compound	symmetry	case	functional	result
trigonal HgNpVI6 (mercury neptunium vanadium iodide)	No. 149	-	r2SCAN+U+rVV10	site moments (Np) 3.28 μB; site moments (V) 2.63 μB; site moments (I) -0.06 μB
triclinic Ba2Fe(HP2O7)(P2O7)	No. 1	-	r2SCAN+U	volume 12.8 Å³/atom
trigonal intermetallic Sc2HfIr2	No. 164	-	r2SCAN	mean Bader basin volume (Sc) 11.6 Å³; mean Bader basin volume (Hf) 14.4 Å³; mean Bader basin volume (Ir) 30.4 Å³
tetragonal intermetallic Sc2Mg2Ti	No. 139	-	r2SCAN	field gradient's asymmetry (Ti) 0.02; quadrupole coupling size (Ti) 7.70 MHz; highest NQR line (Ti) 1.65 MHz
triclinic Li2PbTiCl8 (lithium lead titanium chloride)	No. 2	-	r2SCAN+rVV10	mean electron mass 2.20 m_e
Ba6AgZn5	Cmmm	-	r2SCAN	mean Bader charge (Ba) 1.06 e; mean Bader charge (Ag) -1.15 e; mean Bader charge (Zn) -1.04 e
tetragonal intermetallic Ba2AuZn7	No. 115	-	r2SCAN	electrons per atom (filled shells, Ba 5p) 6.0; band centre from the Fermi level (filled shells, Ba 5p) -13.63 eV; electrons per atom (filled shells, Au 5d) 9.8; band centre from the Fermi level (filled shells, Au 5d) -4.77 eV; electrons per atom (filled shells, Zn 3d) 10; band centre from the Fermi level (filled shells, Zn 3d) -7.38 eV
monoclinic C12H8N4O14Pr2	No. 15	-	r2SCAN+rVV10	bulk over shear modulus 2.02; longitudinal sound speed 4.23 km/s; transverse sound speed 2.31 km/s; mean sound speed 2.57 km/s; Debye temperature 338 K; minimum lattice thermal conductivity 0.96 W/(m K)
NaTc2O2Cl6	Immm	-	r2SCAN+rVV10	nearest neighbours (Tc–O) 1.84 Å; nearest neighbours (Tc–Cl) 2.37 Å; nearest neighbours (Na–Cl) 2.96 Å
tetragonal InGe2TaO8	No. 119	-	r2SCAN	nearest neighbours (Ge–O) 1.74 Å; nearest neighbours (Ta–O) 2.03 Å; nearest neighbours (In–O) 2.13 Å
rhombohedral NiGa2SnO6 (nickel gallium tin oxide)	No. 146	-	r2SCAN+U	elastic constant (C15) 1.2 GPa
tetragonal intermetallic MnPt12In3	No. 123	-	r2SCAN	mean Bader basin volume (Mn) 9.7 Å³; mean Bader basin volume (Pt) 17.2 Å³; mean Bader basin volume (In) 12.7 Å³
tetragonal Sc2Mg2CuAuZn2	No. 115	-	r2SCAN	interband ε2 (3 eV) 12; interband ε2 (5 eV) 7.8
rhombohedral Dy2Fe17C3 (dysprosium iron carbide)	No. 166	-	r2SCAN	mean Bader charge (Dy) 1.68 e; mean Bader charge (Fe) 0.05 e; mean Bader charge (C) -1.42 e
tetragonal intermetallic Zr2TaPd	No. 123	-	r2SCAN	colour CIELAB (L*) 84; colour CIELAB (a*) -5; colour CIELAB (b*) 11; colour CIELAB (C*) 12
chalcopyrite-type ZnSnP2	-	-	r2SCAN	field gradient Vzz (P) -6.65 ×10²¹ V/m²; field gradient's asymmetry (P) 0.66
monoclinic Bi2FeSnO6 (bismuth iron tin oxide)	No. 14	-	HSE06	sizes of the largest moments within atomic spheres (Fe) 3.46 μB
orthorhombic Cu3MnGa2Se6 (copper manganese gallium selenide)	No. 43	-	r2SCAN	volume 22.0 Å³/atom
BaRhAl11	C2/m	-	r2SCAN	interband ε2 (3 eV) 16; interband ε2 (5 eV) 5.1
monoclinic intermetallic PdAu2Sn4	No. 12	119Sn Mössbauer spectrum	r2SCAN	mean isomer shift against CaSnO3 or SnO2 2.27 mm/s
orthorhombic Sr5Ge2Te2	No. 64	-	r2SCAN+rVV10	energy above hull 0.0 meV/atom; cohesive energy 3.85 eV/atom; density 4.74 g/cm³; formation energy with spin-orbit coupling -1.312 eV/atom
monoclinic intermetallic Ca2Ir2ZnAl3	No. 8	-	r2SCAN	volume 19.9 Å³/atom
rhombohedral AuInO2 (gold indium oxide)	No. 166	-	r2SCAN	bulk modulus 140 GPa
monoclinic Ca2Ta2O7 (calcium tantalum oxide)	No. 4	-	r2SCAN	hydrostatic bulk modulus 118 GPa
triclinic TlPuGeO5	No. 2	-	r2SCAN	net moment 0.38 μB/atom
tetragonal intermetallic Cu5Au2Zn	No. 139	-	r2SCAN	energy of formation -0.05 eV/atom
orthorhombic intermetallic Ca6RhPd5	No. 65	-	r2SCAN	bulk modulus 64 GPa
tetragonal intermetallic W2Rh	No. 139	-	r2SCAN	theoretical band gap 0.00 eV
Ca3PtCu	Pmmn	-	r2SCAN	states at the Fermi level 0.49 per eV per atom
cubic HfRh3B (hafnium rhodium boride)	No. 221	-	r2SCAN	interband ε2 (3 eV) 24; interband ε2 (5 eV) 13
cubic intermetallic TiMnFe4	No. 216	-	r2SCAN	net moment 1.89 μB/atom
BaLaAuTe2Se	Cmcm	-	r2SCAN + spin-orbit coupling	valence spin splitting 0.00 meV; valence spin splitting coefficient α 0.00 eV Å; conduction spin splitting 0.00 meV; conduction spin splitting coefficient α 0.00 eV Å